DFT results

| formula | space group | system | method | remark | work function [eV] |
|---|---|---|---|---|---|
| (110) TiRuCoAl surface | F-43m, No. 216 | 6.3 Å film | LDA | - | 4.75 |
| Ag3CuAl2 | P4mm | (110) surface, 10.7 Å film | GAM | - | 4.30 |
| (11-20) MnPtGe surface | P-6m2, No. 187 | 8.5 Å film | MS-B86bl | - | 4.57 |
| (10-10) Y3PtZn3Si2 surface | P-62m, No. 189 | 5.9 Å film | r2SCAN+D3(BJ)-ATM | - | 3.10 |
| Fe3Pt2Ni | P4/mmm | (101) surface, 10.3 Å film | vdW-DF-cx | - | 4.36 |
| (100) BaAgCuSb2 surface | P4/nmm, No. 129 | 4.7 Å film | r2SCAN+D3(BJ) | - | 3.65 |
| (100) BaGa surface | I4/mmm, No. 139 | 3.7 Å film | LDA | - | 3.04 |
| (10-10) W2Fe3Si surface | P63/mmc, No. 194 | 4.1 Å film | HSE | doubtful | 4.56 |
| (10-10) IrNi surface | R-3m, No. 166 | 4.6 Å film | r²SCAN | - | 5.15 |
| (11-20) Pt2Cu3Al2 surface | R3m, No. 160 | 5.5 Å film | HSE | - | 4.43 |
| (100) Sr2Pd2Al surface | Fdd2, No. 43 | 7.7 Å film | GGA-PBEsol | - | 3.02 |
| (10-10) MgVN2 surface | R-3m, No. 166 | 4.2 Å film | HSE | - | 4.11 |
| (010) MgNiSi surface | Pnma, No. 62 | 4.0 Å film | TM | - | 3.79 |
| V | - | (0001) film, about 11 Å thick, with Nb for the outermost V | vdW-DF2 | - | 3.24 |
| TiVZn4 | P4/mmm | (110) surface, 7.7 Å film | r²SCAN | doubtful | 4.11 |
| Mo5Ag | P2/m | (100) surface, 8.0 Å film | HISS | - | 3.97 |
| (010) Sc6GeTe5 surface | C2/m, No. 12 | 6.1 Å film | HSE | - | 3.18 |
| SrPdAgAs2 | P4/nmm | (100) surface, 8.8 Å film | HSE | - | 4.07 |
| (100) Hf2ZrNi surface | Pnma, No. 62 | 8.8 Å film | r²SCAN | - | 3.58 |
| V2Rh3 | Immm | (010) surface, 7.1 Å film | GGA-PBEsol | - | 4.71 |
| (100) BaMg2AgZn surface | I4mm, No. 107 | 4.6 Å film | optB86b-vdW | - | 2.97 |
| HgTl | - | slab cut parallel to the (110) plane, about 11 Å thick, with Li for the outermost Hg | r²SCAN | - | 3.41 |
| (110) AuInSb surface | F-43m, No. 216 | 9.4 Å film | r²SCAN | - | 4.35 |
| rock-salt ThC | Fm-3m | (001) surface, 7.9 Å film | r2SCAN+SOC | - | 2.63 |